Calculated properties

We ran r2SCAN+rVV10 on polar o-HfO₂ with 3.12% of the cations replaced by Ba and 1.56% of the O sites left vacant as compensation ((111) growth plane, 0% biaxial strain, disorder represented by a single quasi-random Hf₃₁BaO₆₃ supercell) and found that its mean Bader net atomic charge on barium is 1.53 e, its mean Bader net atomic charge on hafnium is 2.73 e and its mean Bader net atomic charge on oxygen is -1.37 e. When antipolar Pbca-Hf₀.₅Zr₀.₅O₂ with 3.12% of the host cations replaced by barium and 1.56% of the oxygen sites left vacant to compensate (cell and ions relaxed to zero stress, single Zr₁₆Hf₁₅BaO₆₃ SQS cell) is calculated with r2SCAN+rVV10, the mean Bader net atomic charge on barium is 1.54 e, the mean Bader net atomic charge on hafnium is 2.73 e, the mean Bader net atomic charge on zirconium is 2.68 e and the mean Bader net atomic charge on oxygen is -1.35 e. We ran r2SCAN+rVV10 on monoclinic (P21/c) HfO2 with Ba on 6.25% of the cation sites and compensating vacancies on 3.12% of the O sites (stress-free, one quasi-random Hf30Ba2O62 cell) and found that its mean Bader net atomic charge on barium is 1.54 e, its mean Bader net atomic charge on hafnium is 2.71 e and its mean Bader net atomic charge on oxygen is -1.36 e. When monoclinic (P21/c) ZrO2 with Ba on 3.12% of the cation sites and compensating vacancies on 1.56% of the O sites (clamped to the polar phase's (111) plane at +1% biaxial strain, in its own lowest orientation, one quasi-random Zr31BaO63 cell) is calculated with r2SCAN+rVV10, the mean Bader net atomic charge on barium is 1.52 e, the mean Bader net atomic charge on zirconium is 2.67 e and the mean Bader net atomic charge on oxygen is -1.34 e.